DFT results

According to r2SCAN, P substituting for Mo in amorphous Mo2C (mean over sites) (remark: not checked against measurements; a learned potential made the glass; some hops end in hardly any well; some hops don't start from their lowest state; sites were chosen for an easy hop of the host's atom) has a hopping barrier to a neighbouring vacant Mo site of 1.00 eV.